DFT results

formula; space group; system; theory; result; experimental value
KYAg10; P6/mmm; +0.8% uniaxial strain along [1-100]; DFT-PBEsol; "cell length a 5.556 Å; c 9.148 Å; ρ_calc 8.241 g/cc; mean nearest-neighbour (NN) spacing 2.842 Å; distance from potassium to the closest atom in its first coordination shell 3.191 Å; maximum first-shell K–neighbour separation r_max 3.613 Å"; -
monoclinic Al2N7Sc5; #12; -; DFT-PBEsol; "cell length a 10.22 Å; lattice parameter b 3.081 Å; c 9.345 Å; ρ_calc 4.281 g/cc; mean nearest-neighbour (NN) spacing 2.144 Å; interaxial angle β in the conventional cell 96.41 degrees"; -
NiFe; Pm-3m; at 7.5 GPa; DFT-PBE; "cell length a 2.820 Å; ρ_calc 8.480 g/cc; mean nearest-neighbour (NN) spacing 2.442 Å"; NiFe (tetrataenite, P4/mmm) at ambient pressure: density 8.28 g/cm³
hexagonal MoReS2Te2; #187; under 1.5 GPa pressure; PBE+D3(BJ); "cell length a 3.357 Å; c 12.43 Å; ρ_calc 8.234 g/cc; mean nearest-neighbour (NN) spacing 2.547 Å; distance from sulfur to the closest atom in its first coordination shell 2.402 Å; maximum first-shell S–neighbour separation r_max 2.402 Å"; -
trigonal Al10TiW; #149; -1% uniaxial strain parallel to [0001]; DFT-PBEsol; "cell length a 4.914 Å; c 8.868 Å; ρ_calc 4.490 g/cc; mean nearest-neighbour (NN) spacing 2.743 Å; distance from aluminum to the closest atom in its first coordination shell 2.730 Å; maximum first-shell Al–neighbour separation r_max 2.871 Å"; -
HfAg5Sn2; Pmm2; -; DFT-r2SCAN; "cell length a 4.707 Å; lattice parameter b 5.890 Å; c 5.613 Å; ρ_calc 10.19 g/cc; mean nearest-neighbour (NN) spacing 2.914 Å; distance from hafnium to the closest atom in its first coordination shell 2.953 Å"; -
24R-ZnS; R3m; -; DFT-PBE; "cell length a 3.849 Å; c 75.52 Å; ρ_calc 4.007 g/cc; mean nearest-neighbour (NN) spacing 2.358 Å; distance from sulfur to the closest atom in its first coordination shell 2.357 Å; maximum first-shell S–neighbour separation r_max 2.362 Å"; "a = 3.82, c = 65.52 Å (21R, hexagonal axes); ZnS (phase not stated): density 4.06 g/cm³ (298 K)"
rhombohedral Li2NbO6Ta; #146; under 8 GPa pressure; DFT-PBEsol; "cell length a 5.030 Å; c 13.59 Å; ρ_calc 6.418 g/cc; mean nearest-neighbour (NN) spacing 1.908 Å; distance from niobium to the closest atom in its first coordination shell 1.890 Å; maximum first-shell Nb–neighbour separation r_max 2.057 Å"; -
trigonal Sb2O3 (antimony trioxide); #164; under 3 GPa pressure; DFT-PBE; "cell length a 3.789 Å; c 5.660 Å; ρ_calc 6.878 g/cc; mean nearest-neighbour (NN) spacing 2.269 Å; average distance from the Sb site to its 7 nearest neighbors 2.408 Å"; Sb2O3 (orthorhombic (valentinite), Pccn) at ambient pressure: density 5.67 g/cm³ (298 K)
In2Ga3AlN6; P3m1; -0.8% biaxial strain in the (11-20) plane; DFT-PBE; "cell length a 3.304 Å; c 16.18 Å; ρ_calc 5.928 g/cc; mean nearest-neighbour (NN) spacing 1.971 Å; distance from nitrogen to the closest atom in its first coordination shell 1.889 Å; maximum first-shell N–neighbour separation r_max 2.188 Å"; -
cubic Pt (platinum); #225; -; DFT-PBEsol; "cell length a 3.917 Å; ρ_calc 21.57 g/cc; mean nearest-neighbour (NN) spacing 2.770 Å"; a = 3.923 Å (face-centered cubic), density 21.4 g/cm³ (at STP)
Ti8Mo4CN3; P-3m1; at 16 GPa; DFT-r2SCAN; "cell length a 2.858 Å; c 27.78 Å; ρ_calc 6.937 g/cc; mean nearest-neighbour (NN) spacing 2.233 Å; distance from molybdenum to the closest atom in its first coordination shell 2.795 Å; maximum first-shell Mo–neighbour separation r_max 2.858 Å"; -